Relaxed structures from a DFT study of SiH2(NEt2)2 adsorbed on Si(100)-(2×1), with one NH2 and one H on each dimer, and every NH2 on the same side of the row

They can include metastable forms and reference structures, such as a clean host or a free molecule. Learned potentials proposed many of the starting structures, and made any amorphous part.

A slab (C8H78N10Si113), relaxed in r2SCAN+rVV10 with the first 64 atoms held:
209
Lattice="15.3747 0 0 0 15.3747 0 0 0 35" pbc="T T F"
H 1.139 0 5.006
H 2.704 0 5.006
H 4.983 0 5.006
H 6.548 0 5.006
H 8.827 0 5.006
H 10.392 0 5.006
H 12.671 0 5.006
H 14.235 0 5.006
H 1.137 3.844 5
H 2.707 3.844 5
H 4.98 3.844 5
H 6.551 3.844 5
H 8.824 3.844 5
H 10.395 3.844 5
H 12.668 3.844 5
H 14.238 3.844 5
H 1.139 7.687 5.006
H 2.704 7.687 5.006
H 4.983 7.687 5.006
H 6.548 7.687 5.006
H 8.827 7.687 5.006
H 10.392 7.687 5.006
H 12.671 7.687 5.006
H 14.235 7.687 5.006
H 1.137 11.531 5
H 2.707 11.531 5
H 4.98 11.531 5
H 6.551 11.531 5
H 8.824 11.531 5
H 10.395 11.531 5
H 12.668 11.531 5
H 14.238 11.531 5
Si 0 0 5.928
Si 3.844 0 5.928
Si 7.687 0 5.928
Si 11.531 0 5.928
Si 0 3.844 5.928
Si 3.844 3.844 5.928
Si 7.687 3.844 5.928
Si 11.531 3.844 5.928
Si 0 7.687 5.928
Si 3.844 7.687 5.928
Si 7.687 7.687 5.928
Si 11.531 7.687 5.928
Si 0 11.531 5.928
Si 3.844 11.531 5.928
Si 7.687 11.531 5.928
Si 11.531 11.531 5.928
Si 0 1.922 7.287
Si 3.844 1.922 7.287
Si 7.687 1.922 7.287
Si 11.531 1.922 7.287
Si 0 5.766 7.287
Si 3.844 5.766 7.287
Si 7.687 5.766 7.287
Si 11.531 5.766 7.287
Si 0 9.609 7.287
Si 3.844 9.609 7.287
Si 7.687 9.609 7.287
Si 11.531 9.609 7.287
Si 0 13.453 7.287
Si 3.844 13.453 7.287
Si 7.687 13.453 7.287
Si 11.531 13.453 7.287
Si 1.922 1.954 8.645
Si 5.766 1.954 8.645
Si 9.609 1.954 8.644
Si 13.453 1.954 8.644
Si 1.922 5.734 8.645
Si 5.765 5.733 8.644
Si 9.609 5.733 8.643
Si 13.453 5.734 8.644
Si 1.921 9.643 8.643
Si 5.765 9.643 8.644
Si 9.61 9.643 8.642
Si 13.453 9.643 8.645
Si 1.921 13.423 8.644
Si 5.766 13.423 8.645
Si 9.609 13.423 8.644
Si 13.453 13.421 8.644
Si 1.922 0.001 9.923
Si 5.768 0.001 9.925
Si 9.607 0.001 9.922
Si 13.454 0 9.921
Si 1.922 7.689 9.92
Si 5.764 7.688 9.918
Si 9.613 7.688 9.916
Si 13.455 7.689 9.92
Si 1.922 3.844 10.084
Si 5.766 3.843 10.084
Si 9.607 3.842 10.083
Si 13.453 3.844 10.082
Si 1.918 11.532 10.081
Si 5.765 11.533 10.083
Si 9.612 11.533 10.081
Si 13.453 11.532 10.085
Si 7.689 0 11.247
Si 0.001 7.685 11.239
Si 3.843 7.685 11.24
Si 7.69 7.684 11.228
Si 11.534 7.682 11.237
Si 0 15.372 11.242
Si 3.844 15.37 11.241
Si 11.532 15.368 11.236
Si -0.001 3.834 11.482
Si 3.844 3.832 11.483
Si 7.686 3.829 11.485
Si 11.53 3.836 11.479
Si -0.001 11.524 11.486
Si 3.839 11.522 11.479
Si 7.691 11.526 11.477
Si 11.531 11.524 11.485
Si 0.02 1.813 12.735
Si 3.866 1.809 12.736
Si 7.704 1.811 12.749
Si 11.549 1.81 12.722
Si -0.001 5.862 12.723
Si 3.841 5.862 12.723
Si 7.693 5.865 12.711
Si 11.53 5.863 12.723
Si 0.022 9.499 12.734
Si 3.863 9.503 12.732
Si 7.711 9.5 12.718
Si 11.553 9.497 12.73
Si 3.838 13.546 12.724
Si 7.689 13.548 12.727
Si 11.531 13.552 12.729
Si 15.373 13.553 12.731
Si 1.919 6.48 13.938
Si 5.771 6.497 13.91
Si 9.606 6.481 13.933
Si 13.452 6.479 13.939
Si 1.92 14.172 13.944
Si 5.76 14.156 13.934
Si 9.608 14.171 13.944
Si 13.45 14.178 13.944
Si 1.953 1.216 13.977
Si 5.79 1.195 13.986
Si 9.646 1.212 13.977
Si 13.476 1.221 13.973
Si 1.953 8.896 13.977
Si 5.801 8.904 13.96
Si 9.635 8.903 13.967
Si 13.483 8.895 13.974
H 1.912 5.936 15.336
H 9.603 5.903 15.31
H 13.462 5.94 15.338
H 5.787 5.987 15.311
H 1.923 13.633 15.342
H 5.76 13.616 15.332
H 9.611 13.631 15.342
H 13.449 13.64 15.343
N 5.908 1.719 15.636
N 2.089 1.791 15.618
N 9.812 1.779 15.618
N 13.587 1.807 15.612
N 5.943 9.443 15.619
N 2.085 9.455 15.624
N 9.744 9.521 15.598
N 13.614 9.46 15.62
H 2.377 2.755 15.73
H 10.003 2.769 15.721
H 13.858 2.777 15.716
H 2.349 10.425 15.745
H 6.163 10.424 15.742
H 13.862 10.434 15.738
H 10.085 10.471 15.68
H 6.289 2.64 15.808
H 1.295 1.61 16.222
H 5.109 1.559 16.236
H 12.775 1.631 16.193
H 7.409 4.234 16.178
H 5.155 9.214 16.216
H 12.834 9.244 16.229
H 1.293 9.254 16.223
H 8.902 9.427 16.155
H 9.065 1.533 16.257
H 5.06 4.464 16.631
H 11.289 4.726 16.92
H 7.707 6.902 16.899
H 11.328 6.462 17.215
H 3.521 6.281 17.288
H 9.335 7.425 17.256
H 5.198 6.816 17.465
Si 7.723 4.281 17.635
C 4.929 4.683 17.694
C 11.317 5.486 17.704
C 8.471 6.908 17.687
C 4.446 6.123 17.848
N 8.833 5.529 17.996
H 8.433 3.045 18.074
H 4.152 3.994 18.052
H 12.254 5.38 18.256
N 6.185 4.411 18.377
C 10.123 5.337 18.642
H 7.67 8.703 18.594
H 4.252 6.375 18.892
C 7.942 7.686 18.887
H 10.138 4.337 19.083
H 7.055 7.198 19.295
H 10.227 6.043 19.477
H 8.69 7.753 19.679
C 6.106 4.29 19.829
H 6.154 2.131 19.923
H 4.522 2.804 19.922
H 7.114 4.42 20.238
H 5.512 5.114 20.244
C 5.538 2.953 20.291
H 5.505 2.901 21.381

A slab (C8H78N10Si113), relaxed in r2SCAN+rVV10 with the first 64 atoms held:
209
Lattice="15.3747 0 0 0 15.3747 0 0 0 35" pbc="T T F"
H 1.139 0 5.006
H 2.704 0 5.006
H 4.983 0 5.006
H 6.548 0 5.006
H 8.827 0 5.006
H 10.392 0 5.006
H 12.671 0 5.006
H 14.235 0 5.006
H 1.137 3.844 5
H 2.707 3.844 5
H 4.98 3.844 5
H 6.551 3.844 5
H 8.824 3.844 5
H 10.395 3.844 5
H 12.668 3.844 5
H 14.238 3.844 5
H 1.139 7.687 5.006
H 2.704 7.687 5.006
H 4.983 7.687 5.006
H 6.548 7.687 5.006
H 8.827 7.687 5.006
H 10.392 7.687 5.006
H 12.671 7.687 5.006
H 14.235 7.687 5.006
H 1.137 11.531 5
H 2.707 11.531 5
H 4.98 11.531 5
H 6.551 11.531 5
H 8.824 11.531 5
H 10.395 11.531 5
H 12.668 11.531 5
H 14.238 11.531 5
Si 0 0 5.928
Si 3.844 0 5.928
Si 7.687 0 5.928
Si 11.531 0 5.928
Si 0 3.844 5.928
Si 3.844 3.844 5.928
Si 7.687 3.844 5.928
Si 11.531 3.844 5.928
Si 0 7.687 5.928
Si 3.844 7.687 5.928
Si 7.687 7.687 5.928
Si 11.531 7.687 5.928
Si 0 11.531 5.928
Si 3.844 11.531 5.928
Si 7.687 11.531 5.928
Si 11.531 11.531 5.928
Si 0 1.922 7.287
Si 3.844 1.922 7.287
Si 7.687 1.922 7.287
Si 11.531 1.922 7.287
Si 0 5.766 7.287
Si 3.844 5.766 7.287
Si 7.687 5.766 7.287
Si 11.531 5.766 7.287
Si 0 9.609 7.287
Si 3.844 9.609 7.287
Si 7.687 9.609 7.287
Si 11.531 9.609 7.287
Si 0 13.453 7.287
Si 3.844 13.453 7.287
Si 7.687 13.453 7.287
Si 11.531 13.453 7.287
Si 1.923 1.955 8.646
Si 5.765 1.955 8.646
Si 9.61 1.957 8.644
Si 13.453 1.957 8.646
Si 1.923 5.734 8.645
Si 5.763 5.734 8.645
Si 9.611 5.733 8.642
Si 13.451 5.733 8.644
Si 1.923 9.641 8.645
Si 5.765 9.642 8.645
Si 9.61 9.642 8.643
Si 13.452 9.641 8.644
Si 1.923 13.421 8.644
Si 5.764 13.422 8.644
Si 9.61 13.423 8.643
Si 13.452 13.423 8.643
Si 1.924 0 9.922
Si 5.765 0 9.923
Si 9.612 0.003 9.918
Si 13.453 0.002 9.921
Si 1.926 7.688 9.923
Si 5.76 7.687 9.921
Si 9.614 7.686 9.915
Si 13.449 7.686 9.92
Si 1.922 3.846 10.087
Si 5.763 3.845 10.086
Si 9.61 3.845 10.084
Si 13.453 3.846 10.087
Si 1.925 11.532 10.083
Si 5.762 11.532 10.081
Si 9.611 11.533 10.079
Si 13.449 11.533 10.079
Si 7.691 -0.001 11.236
Si -0.001 7.675 11.231
Si 7.69 7.679 11.223
Si 11.53 7.685 11.244
Si 0.001 15.372 11.238
Si 3.845 15.368 11.245
Si 11.532 15.372 11.24
Si 3.844 7.689 11.251
Si 0.001 3.837 11.488
Si 3.842 3.839 11.49
Si 7.688 3.837 11.482
Si 11.53 3.839 11.488
Si 3.845 11.518 11.489
Si 7.687 11.523 11.471
Si 11.53 11.523 11.483
Si 15.372 11.525 11.472
Si 0.023 1.81 12.735
Si 3.864 1.811 12.736
Si 7.71 1.813 12.731
Si 11.552 1.812 12.733
Si 0.004 5.866 12.732
Si 3.84 5.869 12.738
Si 7.69 5.868 12.719
Si 11.527 5.868 12.736
Si 0.01 9.497 12.705
Si 7.699 9.494 12.703
Si 11.545 9.502 12.737
Si 3.845 13.545 12.734
Si 7.693 13.55 12.715
Si 15.371 13.549 12.719
Si 11.53 13.551 12.727
Si 3.863 9.501 12.752
Si 5.771 6.484 13.939
Si 9.602 6.496 13.944
Si 13.454 6.489 13.944
Si 1.914 14.16 13.937
Si 5.775 14.172 13.928
Si 9.606 14.169 13.94
Si 13.452 14.169 13.939
Si 1.953 1.202 13.978
Si 5.798 1.211 13.973
Si 9.639 1.211 13.974
Si 13.484 1.211 13.975
Si 1.918 6.503 13.951
Si 1.926 8.929 13.967
Si 5.808 8.907 13.987
Si 9.62 8.916 13.967
Si 13.486 8.905 13.967
H 5.788 5.9 15.318
H 1.915 5.964 15.35
H 9.594 5.958 15.344
H 13.455 5.958 15.345
H 1.891 13.613 15.331
H 5.811 13.641 15.326
H 9.6 13.629 15.338
H 13.456 13.629 15.337
N 2.087 1.755 15.628
N 5.926 1.76 15.625
N 9.767 1.777 15.619
N 13.615 1.776 15.619
N 6.04 9.525 15.587
N 9.709 9.512 15.604
N 13.652 9.484 15.607
N 1.969 9.568 15.579
H 10.023 2.749 15.736
H 13.874 2.748 15.736
H 2.504 10.408 15.747
H 6.266 10.508 15.666
H 10.037 10.463 15.712
H 13.82 10.478 15.705
H 2.347 2.725 15.752
H 6.175 2.733 15.752
H 8.862 9.395 16.149
H 1.105 9.582 16.106
H 1.298 1.547 16.229
H 5.135 1.543 16.221
H 8.977 1.571 16.22
H 12.828 1.57 16.223
H 12.916 9.215 16.249
H 5.473 9.235 16.384
H 4.71 12.037 16.511
H 4.473 7.005 16.865
H 3.55 14.192 16.934
H 7.128 7.671 17.04
H 6.998 12.395 17.134
H 3.097 7.999 17.269
H 3.165 11.824 17.321
C 4.183 12.203 17.464
H 6.429 6.2 17.72
C 3.951 7.478 17.707
H 7.349 10.76 17.718
C 4.11 13.7 17.731
H 5.101 14.158 17.76
C 6.92 7.142 17.972
C 7.204 11.798 18.027
H 2.801 5.706 18.15
N 4.822 8.49 18.309
H 7.868 6.901 18.456
H 8.14 12.165 18.455
N 4.778 11.44 18.557
C 3.467 6.399 18.668
H 2.712 9.912 18.727
H 3.61 13.899 18.681
C 6.068 7.989 18.906
Si 4.16 9.916 19.046
C 6.071 11.906 19.043
H 4.295 5.817 19.081
H 6.653 8.86 19.222
H 5.988 12.945 19.383
H 2.917 6.84 19.503
H 5.863 7.418 19.824
H 6.322 11.319 19.933
H 4.455 9.838 20.505

A slab (C8H78N10Si113), relaxed in r2SCAN+rVV10 with the first 64 atoms held:
209
Lattice="15.3747 0 0 0 15.3747 0 0 0 35" pbc="T T F"
H 1.139 0 5.006
H 2.704 0 5.006
H 4.983 0 5.006
H 6.548 0 5.006
H 8.827 0 5.006
H 10.392 0 5.006
H 12.671 0 5.006
H 14.235 0 5.006
H 1.137 3.844 5
H 2.707 3.844 5
H 4.98 3.844 5
H 6.551 3.844 5
H 8.824 3.844 5
H 10.395 3.844 5
H 12.668 3.844 5
H 14.238 3.844 5
H 1.139 7.687 5.006
H 2.704 7.687 5.006
H 4.983 7.687 5.006
H 6.548 7.687 5.006
H 8.827 7.687 5.006
H 10.392 7.687 5.006
H 12.671 7.687 5.006
H 14.235 7.687 5.006
H 1.137 11.531 5
H 2.707 11.531 5
H 4.98 11.531 5
H 6.551 11.531 5
H 8.824 11.531 5
H 10.395 11.531 5
H 12.668 11.531 5
H 14.238 11.531 5
Si 0 0 5.928
Si 3.844 0 5.928
Si 7.687 0 5.928
Si 11.531 0 5.928
Si 0 3.844 5.928
Si 3.844 3.844 5.928
Si 7.687 3.844 5.928
Si 11.531 3.844 5.928
Si 0 7.687 5.928
Si 3.844 7.687 5.928
Si 7.687 7.687 5.928
Si 11.531 7.687 5.928
Si 0 11.531 5.928
Si 3.844 11.531 5.928
Si 7.687 11.531 5.928
Si 11.531 11.531 5.928
Si 0 1.922 7.287
Si 3.844 1.922 7.287
Si 7.687 1.922 7.287
Si 11.531 1.922 7.287
Si 0 5.766 7.287
Si 3.844 5.766 7.287
Si 7.687 5.766 7.287
Si 11.531 5.766 7.287
Si 0 9.609 7.287
Si 3.844 9.609 7.287
Si 7.687 9.609 7.287
Si 11.531 9.609 7.287
Si 0 13.453 7.287
Si 3.844 13.453 7.287
Si 7.687 13.453 7.287
Si 11.531 13.453 7.287
Si 1.922 1.955 8.645
Si 5.766 1.954 8.646
Si 9.609 1.954 8.645
Si 13.453 1.954 8.645
Si 1.922 5.734 8.645
Si 5.765 5.733 8.645
Si 9.609 5.733 8.644
Si 13.453 5.734 8.644
Si 1.921 9.642 8.643
Si 5.765 9.643 8.644
Si 9.61 9.643 8.643
Si 13.453 9.643 8.645
Si 1.921 13.423 8.644
Si 5.766 13.423 8.645
Si 9.609 13.423 8.644
Si 13.453 13.421 8.644
Si 1.922 0.001 9.922
Si 5.768 0.001 9.925
Si 9.607 0.001 9.922
Si 13.454 0 9.921
Si 1.921 7.689 9.92
Si 5.764 7.688 9.918
Si 9.612 7.688 9.917
Si 13.453 7.689 9.921
Si 1.922 3.844 10.084
Si 5.766 3.843 10.085
Si 9.606 3.843 10.084
Si 13.452 3.844 10.083
Si 1.918 11.532 10.081
Si 5.764 11.533 10.082
Si 9.612 11.532 10.08
Si 13.453 11.532 10.085
Si 7.689 0 11.247
Si 0.001 7.685 11.239
Si 3.842 7.684 11.239
Si 7.689 7.683 11.229
Si 11.532 7.682 11.239
Si 0.001 15.372 11.242
Si 3.844 15.37 11.241
Si 11.532 15.369 11.236
Si -0.001 3.834 11.482
Si 3.845 3.832 11.485
Si 7.685 3.83 11.488
Si 11.529 3.836 11.481
Si -0.001 11.524 11.486
Si 3.838 11.522 11.477
Si 7.69 11.526 11.476
Si 11.531 11.523 11.484
Si 0.021 1.812 12.735
Si 3.868 1.809 12.736
Si 11.55 1.81 12.724
Si 3.841 5.862 12.725
Si 7.691 5.865 12.715
Si 11.527 5.863 12.728
Si 15.372 5.863 12.723
Si 0.021 9.499 12.734
Si 3.862 9.503 12.73
Si 7.71 9.501 12.717
Si 11.552 9.497 12.731
Si 3.838 13.546 12.722
Si 7.689 13.548 12.725
Si -0.002 13.553 12.731
Si 11.532 13.552 12.728
Si 7.705 1.811 12.75
Si 1.917 6.48 13.937
Si 5.769 6.5 13.914
Si 9.603 6.485 13.939
Si 13.45 6.479 13.941
Si 1.921 14.172 13.943
Si 5.761 14.153 13.932
Si 9.608 14.168 13.942
Si 13.45 14.177 13.944
Si 1.954 1.215 13.976
Si 5.791 1.192 13.986
Si 9.647 1.21 13.978
Si 13.477 1.22 13.973
Si 1.953 8.896 13.976
Si 5.799 8.907 13.959
Si 9.634 8.906 13.967
Si 13.483 8.895 13.975
H 1.908 5.936 15.334
H 9.595 5.92 15.322
H 13.46 5.942 15.34
H 5.784 5.996 15.316
H 1.923 13.633 15.341
H 5.76 13.613 15.33
H 9.611 13.629 15.341
H 13.45 13.638 15.342
N 5.912 1.711 15.637
N 2.09 1.79 15.618
N 9.813 1.769 15.622
N 13.591 1.803 15.613
N 2.088 9.454 15.623
N 5.937 9.45 15.617
N 9.739 9.525 15.599
N 13.616 9.459 15.621
H 2.377 2.755 15.729
H 10.007 2.757 15.735
H 13.861 2.773 15.719
H 2.347 10.425 15.744
H 6.153 10.432 15.737
H 13.86 10.434 15.74
H 10.083 10.474 15.682
H 6.294 2.631 15.812
H 1.297 1.609 16.221
H 5.112 1.552 16.237
H 12.781 1.624 16.196
H 7.429 4.234 16.173
H 1.298 9.249 16.224
H 5.148 9.221 16.212
H 12.837 9.239 16.231
H 8.894 9.436 16.151
H 9.067 1.517 16.26
H 5.063 4.418 16.577
H 7.601 6.905 16.91
H 11.243 4.817 17.002
H 3.43 6.14 17.286
H 11.224 6.56 17.256
H 9.201 7.487 17.303
H 5.082 6.738 17.485
Si 7.707 4.282 17.639
C 4.9 4.588 17.645
C 8.346 6.939 17.715
C 11.24 5.596 17.769
C 4.359 6.001 17.843
H 4.141 3.857 17.955
N 8.753 5.574 18.033
H 8.46 3.076 18.087
N 6.149 4.332 18.347
H 12.175 5.531 18.331
H 7.459 8.701 18.605
C 10.04 5.432 18.698
H 4.153 6.212 18.894
C 7.762 7.694 18.903
H 10.079 4.443 19.162
H 6.885 7.172 19.291
H 10.112 6.159 19.517
H 8.489 7.788 19.712
H 6.164 1.996 19.805
H 4.508 2.611 19.789
C 6.041 4.154 19.791
C 5.51 2.781 20.189
H 7.035 4.301 20.23
H 5.41 4.94 20.223
H 5.453 2.687 21.275

A slab (C8H78N10Si113), relaxed in r2SCAN+rVV10 with the first 64 atoms held:
209
Lattice="15.3747 0 0 0 15.3747 0 0 0 35" pbc="T T F"
H 1.139 0 5.006
H 2.704 0 5.006
H 4.983 0 5.006
H 6.548 0 5.006
H 8.827 0 5.006
H 10.392 0 5.006
H 12.671 0 5.006
H 14.235 0 5.006
H 1.137 3.844 5
H 2.707 3.844 5
H 4.98 3.844 5
H 6.551 3.844 5
H 8.824 3.844 5
H 10.395 3.844 5
H 12.668 3.844 5
H 14.238 3.844 5
H 1.139 7.687 5.006
H 2.704 7.687 5.006
H 4.983 7.687 5.006
H 6.548 7.687 5.006
H 8.827 7.687 5.006
H 10.392 7.687 5.006
H 12.671 7.687 5.006
H 14.235 7.687 5.006
H 1.137 11.531 5
H 2.707 11.531 5
H 4.98 11.531 5
H 6.551 11.531 5
H 8.824 11.531 5
H 10.395 11.531 5
H 12.668 11.531 5
H 14.238 11.531 5
Si 0 0 5.928
Si 3.844 0 5.928
Si 7.687 0 5.928
Si 11.531 0 5.928
Si 0 3.844 5.928
Si 3.844 3.844 5.928
Si 7.687 3.844 5.928
Si 11.531 3.844 5.928
Si 0 7.687 5.928
Si 3.844 7.687 5.928
Si 7.687 7.687 5.928
Si 11.531 7.687 5.928
Si 0 11.531 5.928
Si 3.844 11.531 5.928
Si 7.687 11.531 5.928
Si 11.531 11.531 5.928
Si 0 1.922 7.287
Si 3.844 1.922 7.287
Si 7.687 1.922 7.287
Si 11.531 1.922 7.287
Si 0 5.766 7.287
Si 3.844 5.766 7.287
Si 7.687 5.766 7.287
Si 11.531 5.766 7.287
Si 0 9.609 7.287
Si 3.844 9.609 7.287
Si 7.687 9.609 7.287
Si 11.531 9.609 7.287
Si 0 13.453 7.287
Si 3.844 13.453 7.287
Si 7.687 13.453 7.287
Si 11.531 13.453 7.287
Si 1.921 1.954 8.645
Si 5.767 1.956 8.644
Si 9.608 1.957 8.643
Si 13.454 1.953 8.645
Si 1.922 5.733 8.644
Si 5.766 5.733 8.645
Si 9.609 5.737 8.645
Si 13.453 5.734 8.645
Si 1.922 9.642 8.645
Si 5.766 9.641 8.644
Si 9.609 9.642 8.645
Si 13.453 9.641 8.645
Si 1.921 13.422 8.645
Si 5.766 13.422 8.644
Si 9.608 13.42 8.643
Si 13.454 13.42 8.644
Si 1.92 0.001 9.923
Si 5.769 0.002 9.92
Si 9.603 0.001 9.914
Si 1.922 7.686 9.92
Si 5.767 7.687 9.92
Si 9.611 7.69 9.925
Si 13.452 7.687 9.922
Si 13.458 15.373 9.921
Si 1.921 3.844 10.084
Si 5.766 3.844 10.085
Si 9.607 3.847 10.082
Si 13.455 3.844 10.083
Si 1.92 11.532 10.083
Si 5.768 11.531 10.082
Si 9.609 11.531 10.084
Si 13.453 11.531 10.084
Si 3.846 -0.001 11.234
Si 0 7.68 11.238
Si 3.845 7.681 11.237
Si 7.688 7.684 11.241
Si 11.534 7.686 11.246
Si 7.689 15.372 11.244
Si 11.526 15.367 11.223
Si 0.002 15.367 11.25
Si 0.001 3.831 11.487
Si 3.843 3.834 11.483
Si 7.687 3.835 11.486
Si 11.529 3.84 11.476
Si 3.845 11.521 11.476
Si 7.688 11.524 11.485
Si 11.531 11.521 11.484
Si 15.373 11.524 11.486
Si 0.022 1.809 12.744
Si 3.862 1.81 12.732
Si 7.709 1.812 12.739
Si 11.547 1.809 12.705
Si 3.845 5.862 12.726
Si 7.686 5.864 12.729
Si 11.532 5.863 12.73
Si 15.373 5.861 12.726
Si 0.022 9.497 12.727
Si 3.865 9.498 12.726
Si 7.708 9.5 12.734
Si 11.556 9.502 12.743
Si 3.85 13.549 12.713
Si 15.371 13.546 12.741
Si 7.689 13.551 12.732
Si 11.53 13.555 12.714
Si 1.921 6.48 13.936
Si 5.764 6.486 13.943
Si 9.608 6.483 13.941
Si 13.453 6.484 13.944
Si 1.934 14.157 13.934
Si 5.762 14.169 13.94
Si 9.615 14.171 13.941
Si 13.44 14.183 13.935
Si 1.958 1.195 13.982
Si 5.792 1.211 13.976
Si 9.649 1.211 13.969
Si 13.464 1.231 13.965
Si 1.953 8.894 13.964
Si 5.792 8.904 13.973
Si 9.638 8.9 13.978
Si 13.492 8.902 13.982
H 1.922 5.948 15.338
H 5.764 5.949 15.342
H 9.607 5.946 15.341
H 13.456 5.943 15.341
H 1.983 13.613 15.326
H 5.754 13.628 15.339
H 9.623 13.636 15.342
H 13.396 13.615 15.315
N 2.104 1.724 15.638
N 5.909 1.779 15.62
N 9.811 1.782 15.614
N 13.518 1.872 15.586
N 2.076 9.449 15.615
N 5.904 9.48 15.617
N 9.757 9.461 15.624
N 13.647 9.469 15.622
H 6.18 2.747 15.736
H 9.988 2.774 15.713
H 13.905 2.802 15.682
H 2.291 10.431 15.735
H 13.997 10.412 15.748
H 6.149 10.456 15.726
H 2.261 2.713 15.784
H 10.036 10.426 15.751
H 12.644 1.821 16.099
H 9.055 1.528 16.239
H 5.101 1.593 16.204
H 1.281 9.22 16.201
H 5.099 9.28 16.201
H 8.958 9.269 16.216
H 12.848 9.324 16.228
H 1.379 1.406 16.27
H 15.278 12.134 16.397
H 11.968 11.706 16.569
H 0.077 14.554 16.838
H 3.114 12.294 17.026
H 11.943 14.476 17.134
H 13.415 -0.001 17.423
Si 15.141 13.219 17.419
C 11.652 11.809 17.612
H 10.85 12.548 17.644
H 1.27 10.842 17.885
H 11.241 10.854 17.948
C 12.76 14.616 17.858
H 3.759 10.966 18.015
C 3.152 11.875 18.035
N 13.54 13.397 18.005
H 13.553 11.396 18.541
C 1.744 11.575 18.544
C 12.832 12.22 18.488
N 0.884 12.744 18.625
H 3.658 12.603 18.672
H 11.657 0.697 19.006
C 12.184 15.13 19.172
H 1.804 11.098 19.53
H 12.484 12.371 19.519
H 11.469 14.429 19.607
H 0.688 14.586 19.578
C 1.054 13.579 19.807
H 12.978 15.301 19.902
H 2.123 13.692 20.03
H 14.619 13.012 20.835
C 0.317 13.047 21.031
H 0.649 12.039 21.285
H 0.491 13.685 21.901
